Calculations on the point defect Ru_Rh in RhAl (space group Pm-3m, no. 221) with r²SCAN yield a Bader charge on Ru of -2.42 e, an atomic magnetic moment of ruthenium of 0 μB, a V_rel of -0.5 Å3, a shortest ruthenium-aluminum distance of 2.56 Å and a shortest ruthenium-rhodium distance of 2.99 Å.
Calculations on an extra Ru atom in amorphous SiBCN with 8% H (charge 0, mean over cells' lowest sites) with r²SCAN (remark: the glass is a bond-switching model; the guest binds to a flaw of the glass in some cells) yield a Bader charge of Ru of -0.08 e.
With r²SCAN on r²SCAN+rVV10 geometries, we obtain for a surface Ru atom (bonded to 9 Ru, and to N of the adsorbate; 0.1 Å above the adsorbate-free surface's top heavy atom) beside intact adsorbed HNEt2 on Ru(0001) (clean surface) (adsorbed at an areal density of 0.99/nm²) an atoms-in-molecules (AIM) charge on Ru in the ground state of 0.10 e and a Ru Bader charge (core-hole state, incl. hole charge) of -0.18 e.
With r²SCAN on r²SCAN+rVV10 geometries, we obtain for a Ru atom (bonded to 7 C, and to Co of the surface) of intact adsorbed tricarbonyl(1,3-cyclohexadiene)ruthenium on Co(0001) (clean surface) (adsorbed at an areal density of 1.19/nm²) an atoms-in-molecules (AIM) charge on Ru in the ground state of 0.59 e, a Ru Bader charge (core-hole state, incl. hole charge) of 0.22 e and an increase in the adsorbate's Bader electron population with the core hole (an overestimate of the charge transfer) of 0.96.
With r²SCAN, we obtain for a single interstitial Ru atom in a-SrTiO3 (charge q = 0, average of all cells) (remark: a learned potential made the glass) a Bader net charge qB of Ru at the initial site of the migration path of 0.46 e, a net spin moment at the start of migration of 0.0 μB, a NN distance of Ru (initial state, IS, of the migration path) of 2.01 Å and a distortion energy of the amorphous matrix in the initial state of migration of 2.46 eV.